rhombohedral Ga<sub>2</sub>Se [R-3, rhombohedral] was studied in r2SCAN+rVV10, where its density ρ equals 5.22 g cm⁻³, its formation energy ΔE<sub>cp</sub> relative to the most competing phases equals 38 meV atom⁻¹, its cohesive energy (E<sub>coh</sub>) equals 3.33 eV per atom and its density of states at the Fermi energy equals 0.22 per eV per atom. As measured, Ga2Se (phase not stated) has a density of 5.02 g/cm³.
Within r2SCAN+rVV10, triclinic FeCN<sub>3</sub>H<sub>6</sub>Se<sub>2</sub> [P-1, triclinic] is found to have a rigidity modulus of 6 GPa and an elastic modulus (E) of 16 GPa.
monoclinic Ca<sub>2</sub>Fe<sub>2</sub>TaN<sub>5</sub> [C2/m, monoclinic] was studied in r2SCAN, where its maximum on-site magnetic moment equals 3.12 μ_B, its μ_0M_s equals 0.00 T and its energy of the lowest non-ferromagnetic order relative to the ferromagnetic state equals -332 meV per magnetic atom.
Within r2SCAN, the (0001) surface of Ca2La3V3O13 [P63/m] is found to have a WF of 2.76 eV.
Within r2SCAN, a (015) slab of orthorhombic MnTh<sub>2</sub>N<sub>3</sub> [Immm, orthorhombic] is found to have an E<sub>surf</sub> of 1.43 J m⁻².
Within r2SCAN+rVV10, monoclinic ordered In<sub>0.25</sub>Ga<sub>0.75</sub>Sb [C2, monoclinic] is found to have a volume of 29.9 A^3/atom.
Within r2SCAN, CsK6NaGe4Si4 [P21/c] is found to have a ΔH<sub>f</sub> of -0.16 eV per atom.
AlAsS3 [C2/m] was studied in the RPA on formation and cohesion (on r2SCAN's orbitals), where its atomisation energy per atom within the random phase approximation (RPA) equals 3.58 eV per atom and its ΔE<sub>f</sub>^RPA equals -0.73 eV per atom.